Calculated properties

gaseous RhCl(CO)3⁻, doublet, anion of: tricarbonylchlororhodium by ωB97X-D3(BJ) -> net atomic charge of rhodium in the Hirshfeld scheme 0.09 e, net atomic charge of chlorine in the Hirshfeld scheme -0.51 e, lowest Hirshfeld charge on any carbonyl ligand -0.22 e, maximum Hirshfeld partial charge among the CO ligands -0.18 e, Hirshfeld spin population on the Rh atom 0.44, Hirshfeld spin population on the Cl atom 0.08
HF-mediated Si–N bond cleavage in the Si(NH2)3-NHSiH3 cluster model of SiN_x in water, 3 extra explicit H2O, [etchant] = 1 M, associative pathway by ωB97M-V/C-PCM//B3LYP-D4 (remark: this method missed its lab check; probably overstates the barrier, as another protonated group would leave first; ωB97M-V's Si-N barriers are far below those from measured etch rates) -> Gibbs free energy barrier at 25 °C (largest rise from the reactants or any preceding minimum) 64.2 kJ mol⁻¹, log₁₀(k_TST/s⁻¹) per bond (25 °C, [etchant] = 1 M) 1.5
vacant O site near the interface of amorphous Al2O3 on bixbyite-phase In2O3(001), 7.2 Å into the bixbyite In2O3 from interface 2, total charge 0, reaction: the O vacancy + H2 → 2 H on its cations by r2SCAN + harmonic transition-state theory (remark: one path at one site in one model; an end point may not be fully relaxed; only H's modes are counted; no tunnelling; not checked against measurements) -> H/D KIE for the reverse step at 125 °C 2.3, H/D KIE for the reverse step at 400 °C 1.7
shorted MIM structure with cobalt-terminated CoAl(001) plates and a (001)-oriented P4mm BaTiO3 insulator, thickness 17 cation planes, terminated by TiO2, CoAl in the CsCl structure strained to match the ferroelectric, abrupt junctions, single-domain state by r2SCAN+rVV10 (remark: the same calculation in HSE06 missed its lab check; carriers spilled into the film in r2SCAN+rVV10, so barriers and fields reflect a pinned band edge, not the interface) -> n-type Schottky barrier with polarisation pointing away from the interface 0.54 eV, E_C − E_F at the interface that the polarisation points towards -0.06 eV, hole Schottky barrier height with polarization pointing away from the interface 1.67 eV, hole injection barrier at the electrode to which the polarization points 2.27 eV
amorphous Al2O3 surface bearing 7.2 OH groups per nm², reaction O-H* + GeCl4 → O-GeCl3* + HCl, A = 1.11 nm², P = 10 Pa by transition-state theory on ωB97M-V//r2SCAN+rVV10 (remark: not checked against measurements; one patch of a glass that a learned potential made; the slab has a lower form) -> Arrhenius desorption energy E_des of the gaseous product, T = 250 °C 0.32 eV, log10 k_des (k_des in s⁻¹) for the gaseous product at 250 °C 11.4
aqueous [RuF3(OH)2(H2O)]⁻, octahedral, triplet by B3LYP-D4/C-PCM with 12 explicit outer waters -> mean Ru–F bond distance 1.959 Å, d_avg(Ru–OH) 1.939 Å, d_avg(Ru–OH₂) 2.079 Å, count of donated hydrogen bonds to outer-sphere water 4, number of H-bonds accepted by the solute from the outer waters 7
polar orthorhombic (Pca21) ZrO2 with Mg on 6.25% of the cation sites and compensating vacancies on 3.12% of the O sites, stress-free, one quasi-random Zr30Mg2O62 cell, uniform polarization reversal with oxygen crossing the cation planes, through Pbcm by HSE06 on r2SCAN+rVV10 geometries (remark: not checked against measurements) -> energy barrier for polarization reversal 160.2 meV per formula unit
gas-phase ligand exchange between SiH3N(CH3)2 and AlI3 to form SiH2IN(CH3)2 and AlHI2 by ωB97X-D3(BJ) -> first reactant's reacting Si–H bond length 1.49 Å, Mayer bond index for the Si-H bond that reacts in the first reactant 0.95, Hirshfeld atomic charge on silicon in reactant 1 0.34 e, r(Al-I) for the reacting bond of reactant 2 2.43 Å, Mayer bond order in reactant 2 of the Al–I bond involved in the reaction 1.29, Al Hirshfeld charge (reactant 2) 0.35 e
InGaZnO4 in a low-density amorphous state at 5.53 g/cm³, O atom (bonded to 3 In and 1 Zn; 2.66 Å from the defect) at an O vacancy (charge 0; the missing O was bonded to 3 In and 1 Zn; nearest metals In at 1.7 Å, Zn at 2.0 Å, In at 2.5 Å, In at 2.9 Å and In at 2.9 Å) by HSE06 on r2SCAN geometries (remark: such values missed their lab check; a learned potential made the glass) -> ¹⁷O quadrupole coupling constant (C_Q) -3.59 MHz
indium zinc oxide (amorphous, 1 In per 3 Zn), O atom (bonded to 1 In and 3 Zn; 3.60 Å from the defect) at an O vacancy holding one H (charge -1; as H on metal; the missing O was bonded to 1 In and 3 Zn; nearest metals Zn at 1.5 Å, Zn at 2.0 Å, Zn at 2.1 Å, In at 2.1 Å and In at 3.5 Å) by r2SCAN (remark: such values missed their lab check; a learned potential made the glass; it may ionize in a larger cell; metals trap two of the electrons, and in HSE06 such forms are almost never as stable as charge +1) -> ¹⁷O quadrupole coupling constant (C_Q) 2.23 MHz, quadrupolar asymmetry 0.34
nickel monosilicide [Pnma], MnP-type, b < a < c, uniaxial tension along [001], all other stress components relaxed by r2SCAN (remark: not well converged with the k-mesh, so an early peak may not be real) -> σ_true at 1% tensile strain 1.38 GPa, σ_true at 2.5% tensile strain 3.46 GPa, σ_true at 5% tensile strain 6.85 GPa, σ_true at 7.5% tensile strain 9.00 GPa, σ_true at 10% tensile strain 11.8 GPa, σ_true at 12.5% tensile strain 14.4 GPa
beta-gallium oxide [C2/m], Cu-on-Ga substitution (Cu_Ga), charge 0, spin 1, on the Ga site with 6 O at a mean 2.00 Å, about Cs symmetry, nucleus: Ga with 6 O at 1.94 to 2.08 Å, 3.04 Å from the atom with the most spin, mean of 2 alike by r2SCAN on HSE06 geometries (remark: the isotropic part lacks core polarization; in a test radical the isotropic part was over 25% off the all-electron value) -> ⁶⁹Ga isotropic hyperfine coupling -17.6 MHz, anisotropic part (A∥ − a_iso)/2 of the ⁶⁹Ga hyperfine interaction 0.45 MHz
polar orthorhombic (Pca21) HfO2 with Y on 6.25% of the cation sites, Ti on 3.12% of the cation sites and compensating vacancies on 1.56% of the O sites, stress-free, one quasi-random Hf29Y2TiO63 cell, uniform polarization reversal with the polar and spacer layers swapping roles by r2SCAN+rVV10 (remark: not checked against measurements; another path to the same state is lower) -> energy barrier for polarization reversal 89.3 meV per formula unit
NH2/NH-terminated a-Si3N4 (4.3 NH2 nm⁻², 4.3 NH nm⁻²), O atom (bonded to C, and to Si of the surface) of intact adsorbed butanal, surface coverage 0.86 nm⁻² by PBEsol ΔSCF on r2SCAN+rVV10 geometries (remark: not checked against measurements; one small patch, and a learned potential made the glass; the surface is metastable, as it has a lower form; at best metastable, as a reacted form is lower) -> core-level O 1s binding-energy shift (relative to O bonded to C in gaseous butanal) -3.08 eV
zinc blende GeSi, interstitial P (P_i) by G₀W₀@r2SCAN + r2SCAN relaxation energies (remark: a lower state may be missing; a charge may not be stable; not converged with the cell's size; not checked against measurements) -> charge-state transition level (0/+) referenced to the VBM 0.55 eV, charge-state transition level (-/0) referenced to the VBM 0.72 eV
CH2CH2OH_ads on nickel (111) by rev-vdW-DF2 -> shortest interfacial C–Ni bond, adsorbate C to surface Ni 1.97 Å, shortest interfacial O–Ni bond, adsorbate O to surface Ni 2.06 Å, longest C-H bond length in the adsorbate 1.11 Å, carbon–carbon bond length in the adsorbate 1.50 Å, intramolecular C–O bond length of the adsorbed species 1.47 Å, intramolecular O–H bond length of the adsorbed species 0.98 Å